First-principles data

monoclinic HfO2(001) after amination to coverages of 3.8 nm⁻² bridging NH2 and 3.8 nm⁻² bridging OH, reaction O-H* + HfCl4 → O-HfCl3* + HCl at a full inhibitor layer of aniline (bound by aniline + NH2* → C6H6N* + NH3; 3.8 per nm²), less one molecule per cell,, at a gas pressure of 10 Pa, in a 1.06 nm² simulation cell | transition-state theory on optB88-vdW//r²SCAN+rVV10 (remark: not checked against measurements; from a constrained structure, not a true saddle; the products lie above the transition state; the slab has a lower form; with estimated vibrations) | log10 of the net turnover frequency in s⁻¹ at 150 °C, neglecting competing reactions: 2.7 | log10 of the net turnover frequency in s⁻¹ at 250 °C, neglecting competing reactions: 4.0 | log10 of the net turnover frequency in s⁻¹ at 350 °C, neglecting competing reactions: 4.1
W(110), with half a layer of O in threefold hollows (2×1), reaction [C4H9S]* + MoCl5 → Cl* + [C4H9S]MoCl4 at a full inhibitor layer of butanethiol (bound by BuSH → C4H9S* + ½ H2; 5.3 per nm²), 1.70 nm² cell, gas at 10 Pa | transition-state theory on optB88-vdW//r²SCAN+rVV10 (remark: not checked against measurements; a higher saddle may lie on the way; an inhibitor lifts off the surface, over an unknown barrier; each molecule is taken to wait as the bound ion; from a constrained structure, not a true saddle; the adsorbed precursor is ionized, so this holds only at about one per cell; with estimated vibrations) | log10 of the net turnover frequency in s⁻¹ at 250 °C, neglecting competing reactions: -5.1 | log10 of the net turnover frequency in s⁻¹ at 400 °C, neglecting competing reactions: -4.1 | log10 of the net turnover frequency in s⁻¹ at 550 °C, neglecting competing reactions: -3.4
clean Cu(111), reaction Ru(acac)3 → C15H20O6Ru* + H* (by C-H scission; Ru(acac)3 = tris(acetylacetonato)ruthenium), 1.48 nm² periodic slab model | optB88-vdW//r²SCAN+rVV10 (remark: not checked against measurements) | E(adsorbed products) − E(separated reactants): -0.66 eV
TiN(100) (clean surface), reaction [C2H3O2]* + Ru(cymene)(chd) → [C2H3O2]Ru(cymene)* + chd (Ru(cymene)(chd) = (1,3-cyclohexadiene)(p-cymene)ruthenium) at a full inhibitor layer of acetic acid (bound by AcOH → C2H3O2* + ½ H2; 5.6 per nm²), less one molecule per cell,, 1.78 nm² periodic slab model | r²SCAN+rVV10 (remark: not checked against measurements; a spectator ligand has slipped on or left its metal) | energy of the separated products relative to the separated reactants: 2.36 eV
clean Ru(0001), reaction C7H18NSi* + H2 → SiMe3(NEt2) + H* at a full inhibitor layer of (diethylamino)trimethylsilane (bound by SiMe3(NEt2) → SiC7H18N* + ½ H2; 1.9 per nm²), 1.57 nm² periodic slab model | optB88-vdW//r²SCAN+rVV10 (remark: r2SCAN+rVV10 missed its lab check on layers' densities and losses; other bonds change too) | energy of the separated products relative to the separated reactants: 0.59 eV | desorption energy of the gaseous by-product: 1.07 eV
model ruthenium native oxide, disordered RuO2 on Ru(0001), OH density 3.8 per nm², reaction C2H3O2* → C2H3O* + O* at a full inhibitor layer of acetic acid (bound by AcOH + OH* → C2H3O2* + H2O; 3.8 per nm²), 1.57 nm² periodic slab model | r²SCAN+rVV10 (remark: this method missed its lab check on layers' densities and losses; its electronic state is in doubt; one patch of a glass that a learned potential made; the products may lie far above their lowest places) | E_rxn, adsorbed final state: 1.71 eV
methylated amorphous SiO2 (a model of SiOCH), with 2.8 Si-CH3 and 1.4 OH per nm², reaction O-H* + Mn(EtCp)2 → O-Mn(EtCp)* + EtCpH (Mn(EtCp)2 = bis(ethylcyclopentadienyl)manganese), 1.45 nm² cell | r²SCAN+rVV10 (remark: not checked against measurements; one patch of a glass that a learned potential made; the slab may have a lower form) | desorption energy of the gaseous by-product: 0.89 eV
Mo(110)-(2×1)-O (0.5 ML, threefold hollow sites), reaction MoO2Cl2 → MoO2Cl* + Cl* at a full inhibitor layer of (dimethylamino)trimethylsilane (bound by SiMe3(NMe2) → SiC3H9* + C2H6N*; 1.1 per nm²), at a gas pressure of 10 Pa, in a 1.82 nm² simulation cell | transition-state theory on r²SCAN+rVV10 (remark: not checked against measurements; from a constrained structure, not a true saddle; the inhibitors move aside, over an unknown barrier; the product can fall back, so it assumes a further step that takes 1 s; with estimated vibrations) | log10 of the net turnover frequency in s⁻¹ at 250 °C, neglecting competing reactions: 0.0 | log10 of the net turnover frequency in s⁻¹ at 400 °C, neglecting competing reactions: -0.2 | log10 of the net turnover frequency in s⁻¹ at 550 °C, neglecting competing reactions: -0.3
native cobalt oxide, modelled as wurtzite CoO(0001) with 5.7 bridging OH/nm², reaction Mo(NtBu)2(NMe2)2 → Mo(NtBu)2(NMe2)* + NMe2* (Mo(NtBu)2(NMe2)2 = bis(tert-butylimido)bis(dimethylamido)molybdenum), at a gas pressure of 10 Pa, in a 1.40 nm² simulation cell | transition-state theory on optB88-vdW//r²SCAN+rVV10 (remark: r2SCAN+rVV10 missed its lab check on sticking probabilities; a lower path may exist; the product can fall back, so it assumes a further step that takes 1 s; this method nearly closes the oxide's gap; with estimated vibrations) | log10 of the net turnover frequency in s⁻¹ at 150 °C, neglecting competing reactions: 0.4 | log10 of the net turnover frequency in s⁻¹ at 250 °C, neglecting competing reactions: -2.4 | log10 of the net turnover frequency in s⁻¹ at 350 °C, neglecting competing reactions: -5.1 | log10 of the net turnover frequency in s⁻¹ at 450 °C, neglecting competing reactions: -7.1
bare cubic TaN(100), distorted, dicarbonyl(cyclopentadienyl)(ethyl)ruthenium adsorbed, at a gas pressure of 10 Pa, in a 1.54 nm² simulation cell | transition-state theory on optB88-vdW//r²SCAN+rVV10 (remark: not checked against measurements; a structure isn't fully relaxed; its electronic state is in doubt; the ideal slab's distortion is peculiar to this cell) | log10 of the equilibrium site occupancy (fraction of sites) by the intact molecule at 250 °C, neglecting reactions: 0.0
a-Si3N4 with 4.3 F/nm² and 4.3 NH/nm², reaction N-H* + Ru(EtCp)2 → N-Ru(EtCp)* + EtCpH (Ru(EtCp)2 = bis(ethylcyclopentadienyl)ruthenium), at a gas pressure of 10 Pa, in a 1.16 nm² simulation cell | transition-state theory on r²SCAN+rVV10 (remark: this method missed its lab check on sticking probabilities; its edge-sharing tetrahedra may be unusually reactive; one patch of a glass that a learned potential made; the slab has a lower form) | log k_b (base 10, backward reaction, s⁻¹) at 250 °C: 5.1
a-Al2O3 with an OH site density of 7.2 sites/nm², reaction C6H15Si* + H2 → C6H16Si + H* at a full inhibitor layer of butyl(dimethylamino)dimethylsilane (bound by SiMe2(nBu)(NMe2) + H* → SiC6H15* + C2H7N; 2.7 per nm²), 1.11 nm² periodic slab model | r²SCAN+rVV10 (remark: one patch of a glass that a learned potential made; the slab has a lower form) | Bader partial charge on the reacting O atom in the transition-state structure: -1.54 e | Bader partial charge on the reacting Si atom in the transition-state structure: 2.97 e
hydroxylated hexagonal La2O3(0001), with 10.0 OH per nm², reaction C6H6N* + H* → aniline at a full inhibitor layer of aniline (bound by aniline + OH* → C6H6N* + H2O; 3.3 per nm²), 1.20 nm² cell | transition-state theory on ωB97M-V//r²SCAN+rVV10 (remark: r2SCAN+rVV10 missed its lab check on layers' densities and losses; other bonds change too; the slab has a lower form; the surface has many forms, and lower ones may exist) | E_a,des of the gaseous product at 250 °C (Arrhenius): 1.02 eV | lg(k_des/s⁻¹) for gaseous product desorption, T = 250 °C: 8.1